DFT results

We ran DD-PBE0 on HSE06 geometries on interstitial vanadium in Si (charge +2, spin 3/2, about Td symmetry, nucleus: Si with 4 Si at 2.36 to 2.42 Å and 1 V at 2.76 Å, 2.76 Å from the atom with the most spin, mean of 6 alike) (remark: the isotropic part lacks core polarization) and found that its isotropic hyperfine interaction with the ²⁹Si nucleus is 0.01 MHz and its A_dip(²⁹Si) (A∥ = A_iso + 2A_dip) is -3.25 MHz.